DFT results

When wurtzite GaN with Ca on 16.7% of the cation sites and Sn on 16.7% of the cation sites (stress-free, one quasi-random Ga32Ca8Sn8N48 cell, lowest unconstrained path found for polarization reversal in 48 formula units) is calculated with LDA (remark: not checked against measurements), the polarisation switching barrier is 79.2 meV per formula unit.